First-principles data

1. (101̄0) ZrTaC₂ surface (R3̄m), 4.6 Å film: PBE average DOS within approximately ±0.2 eV of the Fermi level 0.663 states/eV per atom